DFT results

| crystal | symmetry | case | functional | remark | result |
|---|---|---|---|---|---|
| gaseous GaMe2(NCO) | - | name: (isocyanato)dimethylgallium | B2GP-PLYP-D3(BJ)//ωB97X-D3(BJ) | not checked against measurements | ionisation energy (vertical) 10.04 eV; adiabatic IE 9.34 eV; electron affinity (adiabatic) 0.51 eV; vertical detachment energy of the anion 1.53 eV |
| quartz (silicon dioxide) | No. 154 | S substituting for O complexed with S substituting for O, net charge +2 e | DFT (r2SCAN) | such values missed their lab check | O 1s BE(defective) − BE(pristine), initial state only, 2-atom mean for the lower-valued of 2 kinds of site at 2.9 Å from the defect centre 1.85 eV; initial-state O 1s core-level binding energy shift relative to the pristine crystal, averaged over 2 atoms at 2.9 Å from the defect center (higher value of 2 inequivalent site types at that distance) 2.21 eV; initial-state contribution to the O 1s XPS binding-energy shift from the pristine crystal, averaged over 2 atoms 3.4 Å from the defect centre 2.25 eV; O 1s BE(defective) − BE(pristine), initial state only, 2-atom mean for the lower-valued of 2 kinds of site at 3.8 Å from the defect centre 2.04 eV; initial-state O 1s core-level binding energy shift relative to the pristine crystal, averaged over 2 atoms at 3.8 Å from the defect center (higher value of 2 inequivalent site types at that distance) 2.10 eV |
| one H2S molecule on free-standing monolayer h-BN with a triangular nine-atom hole (six B and three N) whose 9 rim atoms each carry one H | - | at the penetration transition state | r²SCAN+rVV10 | - | maximum guest harmonic frequency in the rigid-sheet approximation 2684 cm-1; harmonic frequency of the adsorbate's 2nd highest mode (frozen substrate) 2680 cm-1; harmonic frequency of the adsorbate's 3rd highest mode (substrate held fixed) 1189 cm-1; adsorbate harmonic frequency with the sheet frozen (4th highest mode) 348 cm-1; adsorbate harmonic frequency with the sheet frozen (5th highest mode) 305 cm-1; adsorbate harmonic frequency with the sheet frozen (6th highest mode) 151 cm-1 |
| Mo(110) slab with a p(2×1) array of O adatoms in threefold-coordinated hollows (½ monolayer) | - | surface Mo atom (bonded to 2 O and 10 Mo, and to I of the adsorbate; 1.2 Å below the adsorbate-free surface's top heavy atom; one of 2 alike) beside intact adsorbed HfI4, adsorbed at an areal density of 0.89/nm² | r²SCAN ΔSCF on r²SCAN+rVV10 geometries | its lab check passed, but had no case like this | Mo 3d5/2 binding energy (referenced to the Fermi level, calibrated to one measured line) 228.18 eV; binding energy offset of the molybdenum 3d5/2 photoemission peak from the substrate's own peak 0.28 eV; initial-state component of the Mo 3d5/2 binding energy shift with respect to the substrate line 0.34 eV; final-state (screening) contribution to the Mo 3d5/2 binding energy shift from the substrate line -0.06 eV |